ordered Ga$_{0.5}$Al$_{0.5}$Sb (No. 115) (at 2 GPa) was studied in DFT (PBE) (remark: without LO-TO splitting), where its highest zone-center phonon equals 329 cm-1.

Within DFT (LDA), C (Fd-3m) (-2% uniaxial strain along [001]) (remark: without LO-TO splitting) is found to have a highest zone-center phonon of 1354 cm-1. Measurements on unstrained C (diamond, Fd-3m) find a highest zone-centre phonon of 1332 cm⁻¹ (single crystal, Raman).

SrSi$_{2}$ (No. 164) was studied in DFT (PBEsol) (remark: without LO-TO splitting), where its highest zone-center phonon equals 416 cm-1.

SrRuPt (No. 74) was studied in SevenNet-0 (machine-learned potential) (remark: without LO-TO splitting), where its highest zone-center phonon equals 199 cm-1.

Within DFT (PBEsol), SnCSi2O8 (Immm) (remark: without LO-TO splitting) is found to have a highest zone-center phonon of 953 cm-1.

Within DFT (PBE), Cu$_{3}$TaTe$_{4}$ (No. 215) (remark: without LO-TO splitting) is found to have a highest zone-center phonon of 217 cm-1.

ordered Hf$_{0.5}$Zr$_{0.5}$O$_{2}$ (No. 115) (-1.6% biaxial strain in the (110) plane) was studied in DFT (PBEsol) (remark: without LO-TO splitting), where its highest zone-center phonon equals 680 cm-1.

SrZn2Ga2 (P4/nmm) was studied in SevenNet-l3i5 (machine-learned potential) (remark: without LO-TO splitting), where its highest zone-center phonon equals 186 cm-1.